Calculated properties

crystal & space group & theory & result \\
\hline
Ca6 Sb1 Se4 & Cmcm & r2SCAN+rVV10 & states at the Fermi level 0.035 per eV per atom \\
As5 I1 Te7 & Cm & r2SCAN+rVV10 shifted to the HSE06 gap & refractive index at 589 nm (along b) 5.30; refractive index at 589 nm (nearly perpendicular to the ab plane) 5.27; refractive index at 589 nm (at 6° from a) 5.20 \\
Ba2 Mn1 Se2 Te1 & Pnma & HSE & theoretical band gap 2.2 eV \\
ferroelectric ammonium sulfate & - & r2SCAN+rVV10 & distance to the next valence band 0.00 eV \\